- P42/nmc tetragonal ZrO2, Gd on 6.25% of cation sites, compensating O vacancies on 1.56% of O sites, clamped to the polar phase's (001) plane at 0% biaxial strain, in its own lowest orientation, one quasi-random Zr30Gd2O63 cell: DFT-PBEsol (remark: not checked against measurements) average ion-clamped dielectric constant ε∞ 5.48
- polar orthorhombic ZrO2 (space group 29) with cation-site Cr at 6.25% and compensating O vacancies on 1.56% of the O sublattice, stress-free, one quasi-random Zr30Cr2O63 cell: DFT-PBEsol (remark: not checked against measurements) average ion-clamped dielectric constant ε∞ 5.61
- monoclinic (P21/c) HfO2 with Cd on 9.38% of the cation sites and compensating vacancies on 4.69% of the O sites, stress-free, one quasi-random Hf29Cd3O61 cell: r2SCAN+rVV10 (remark: not checked against measurements) average ion-clamped dielectric constant ε∞ 4.51
- polar orthorhombic (Pca21) HfO2 with Lu on 6.25% of the cation sites and compensating vacancies on 1.56% of the O sites, stress-free, one quasi-random Hf30Lu2O63 cell: DFT (LDA) (remark: not checked against measurements) average ion-clamped dielectric constant ε∞ 5.10
- Bi-doped monoclinic HfO2 (P21/c) with Bi on 6.25% of cation sites and charge-compensating vacancies on 1.56% of O sites, stress-free, one quasi-random Hf30Bi2O63 cell: DFT-HSE06 (remark: not checked against measurements) average ion-clamped dielectric constant ε∞ 4.35
- polar orthorhombic (Pca21) Hf0.5Zr0.5O2 with La on 6.25% of the cation sites and Ta on 6.25% of the cation sites, stress-free, one quasi-random Hf14Zr14La2Ta2O64 cell: DFT (LDA) (remark: not checked against measurements) average ion-clamped dielectric constant ε∞ 5.38
- t-ZrO2 (space group P42/nmc) co-doped with 6.25% Gd and 3.12% Ce on cation sites plus 1.56% compensating V_O per O site, stress-free, one quasi-random Zr29Gd2CeO63 cell: DFT-PBEsol (remark: not checked against measurements) average ion-clamped dielectric constant ε∞ 5.59
- tetragonal (P42/nmc) ZrO2 with Ti on 12.5% of the cation sites, clamped to the polar phase's (001) plane at -2% biaxial strain, in its own lowest orientation, one quasi-random Zr28Ti4O64 cell: DFT-r2SCAN (remark: not checked against measurements; the tetragonal cell is distorted, and is tetragonal only on average) average ion-clamped dielectric constant ε∞ 5.22